Calculated properties

According to r2SCAN+rVV10, CaAg₂SnS₄ in No. 121 (remark: has imaginary modes) has a most negative phonon frequency of -27 cm-1, a maximum phonon wavenumber of 376 cm-1 and a frequency of the highest longitudinal optical (LO) mode at the Γ point of 376 cm-1. At the r2SCAN+rVV10 level, RbGeCl₃ in No. 11 (remark: has imaginary modes) shows a most negative phonon frequency of -17 cm-1, a maximum phonon wavenumber of 340 cm-1 and a frequency of the highest longitudinal optical (LO) mode at the Γ point of 340 cm-1. According to r²SCAN, BaPdF₅ in No. 15 (remark: has imaginary modes) has a most negative phonon frequency of -14 cm-1, a maximum phonon wavenumber of 604 cm-1 and a frequency of the highest longitudinal optical (LO) mode at the Γ point of 604 cm-1. According to r²SCAN, NbRhSb in F-43m (remark: has imaginary modes) has a most negative phonon frequency of -28 cm-1 and a maximum phonon wavenumber of 209 cm-1. At the r2SCAN+rVV10 level, Ag₂HgGeTe₂Se₂ in No. 42 (remark: has imaginary modes) shows a most negative phonon frequency of -13 cm-1. According to r²SCAN, BaPdP₂O₇ in No. 62 (remark: has imaginary modes) has a most negative phonon frequency of -21 cm-1, a maximum phonon wavenumber of 1253 cm-1 and a frequency of the highest longitudinal optical (LO) mode at the Γ point of 1253 cm-1. According to r²SCAN, Sr₂PO₃N in No. 62 (remark: has imaginary modes) has a most negative phonon frequency of -29 cm-1, a maximum phonon wavenumber of 1141 cm-1 and a frequency of the highest longitudinal optical (LO) mode at the Γ point of 1141 cm-1. According to r²SCAN, CaAgAsO₄ in No. 82 (remark: has imaginary modes) has a most negative phonon frequency of -20 cm-1, a maximum phonon wavenumber of 854 cm-1 and a frequency of the highest longitudinal optical (LO) mode at the Γ point of 854 cm-1.